Calculated properties

[LDA (SIESTA, on a learned potential's structure, single-ζ)] Ru (10-13) GB + S interstitial (site #1): RA = 0.5775 fΩ m²